DFT results

1. AgCuI₂ (space group I-42d): r2SCAN density ρ 5.67 g/cm3, signed distance to the hull of all other phases (positive above) 16 meV/atom, crystal binding energy relative to isolated atoms 2.57 eV per atom
2. TaCo4Al3 (space group I4/mmm): r2SCAN density ρ 8.47 g/cm3, signed distance to the hull of all other phases (positive above) 26 meV/atom, crystal binding energy relative to isolated atoms 5.20 eV per atom, density of states at the Fermi level 0.25 per eV per atom
3. Ba₄Cd₃Sn (space group R-3m): r2SCAN density ρ 5.45 g/cm3, signed distance to the hull of all other phases (positive above) 53 meV/atom, density of states at the Fermi level 0.68 per eV per atom
4. hexagonal SrNiO₃ (space group P6₃/mmc): r2SCAN+U density ρ 5.44 g/cm3, signed distance to the hull of all other phases (positive above) 17 meV/atom
5. Ti₄Ge₃Si (space group P2₁/m): r2SCAN density ρ 5.81 g/cm3, signed distance to the hull of all other phases (positive above) 32 meV/atom, crystal binding energy relative to isolated atoms 5.04 eV per atom, density of states at the Fermi level 0.22 per eV per atom
6. Sr₂GaSn₃ (space group P6₃/mmc): r2SCAN density ρ 5.36 g/cm3, crystal binding energy relative to isolated atoms 3.26 eV per atom, density of states at the Fermi level 0.332 per eV per atom
7. delafossite CuInO₂ (space group R-3m): r2SCAN density ρ 6.39 g/cm3, signed distance to the hull of all other phases (positive above) 21 meV/atom, crystal binding energy relative to isolated atoms 4.32 eV per atom
8. RuNbO₄ (space group C2/m): r2SCAN density ρ 6.40 g/cm3, signed distance to the hull of all other phases (positive above) 87 meV/atom, crystal binding energy relative to isolated atoms 6.06 eV per atom, density of states at the Fermi level 0.17 per eV per atom
9. BeIn₂Te₄ (space group I-4): r2SCAN+rVV10 density ρ 5.62 g/cm3, signed distance to the hull of all other phases (positive above) -4 meV/atom, crystal binding energy relative to isolated atoms 3.18 eV per atom
10. NaC₂H₃N₄·2H₂O (space group Pnma): r2SCAN+rVV10 density ρ 1.70 g/cm3, signed distance to the hull of all other phases (positive above) 155 meV/atom, crystal binding energy relative to isolated atoms 4.12 eV per atom
11. V4Mo3Al (space group R3m): r2SCAN density ρ 7.50 g/cm3, signed distance to the hull of all other phases (positive above) 73 meV/atom, crystal binding energy relative to isolated atoms 5.03 eV per atom, density of states at the Fermi level 0.79 per eV per atom
12. K₃SbO₄ (space group P2/c): r2SCAN density ρ 3.88 g/cm3, signed distance to the hull of all other phases (positive above) 37 meV/atom, crystal binding energy relative to isolated atoms 3.76 eV per atom
13. Tl₃TaSe₄ (space group I-43m): r2SCAN+rVV10 density ρ 7.55 g/cm3, signed distance to the hull of all other phases (positive above) -40 meV/atom, crystal binding energy relative to isolated atoms 3.95 eV per atom
14. Ag₂CdSnTe₃S (space group Cm): r2SCAN density ρ 5.71 g/cm3, signed distance to the hull of all other phases (positive above) 25 meV/atom, crystal binding energy relative to isolated atoms 2.78 eV per atom
15. Mn2Ge (space group P63/mmc): r2SCAN density ρ 7.01 g/cm3, signed distance to the hull of all other phases (positive above) 29 meV/atom, crystal binding energy relative to isolated atoms 3.60 eV per atom, density of states at the Fermi level 0.41 per eV per atom
16. Hf3Nb2B6 (space group Cmmm): r2SCAN density ρ 10.31 g/cm3, signed distance to the hull of all other phases (positive above) 7 meV/atom, crystal binding energy relative to isolated atoms 7.18 eV per atom, density of states at the Fermi level 0.25 per eV per atom